According to SG4, PtNi2CuAl4 (P4mm) has a calculated band gap of 0.0 eV.
At the PET-OMAD-S (machine-learned potential) level, TaVGe (Pnma) shows a formation enthalpy of -0.5 eV atom⁻¹.
At the hybrid DFT (HSE06) level, a neutral Co-on-Al antisite in CoAl2TeO8 (Cmmm) (24-atom cell) shows a calculated largest energy gap near the Fermi level of 1.698 eV, a calculated ε(lowest unoccupied) − ε(highest occupied) of 1.698 eV, a net spin magnetization integrated over the cell of 4 Bohr magnetons and a maximum site-projected spin moment of 1.807 Bohr magnetons.
According to GW (G0W0 from r²SCAN), ordered Cs2Cd0.5Hg0.5Te2 (I222) has a calculated band gap of 3.0 eV.